DFT results

formula, symmetry, method, result
Ta3VC4, No. 139, r2SCAN, atomic volume 10.8 Å^3/atom
NaBaSb, No. 194, HSEsol, E_form -0.97 eV per atom